Simulation summary

Within LAK, Ti (Im-3m) is found to have a near-Fermi-level density of states (DOS, window half-width ≈ 0.2 eV) of 1.038 states/eV per atom, an average band velocity magnitude at EF of 3.481 10⁵ m/s, a spin polarisation near the Fermi level of 11.70 %, an elastic stiffness c11 of 122.1 GPa, an elastic stiffness c12 of 80.23 GPa and an elastic stiffness c44 of -16.24 GPa.